First-principles data

[r²SCAN] W₈B₂C₇ (No. 166): magnetization M = 0.00 μB/atom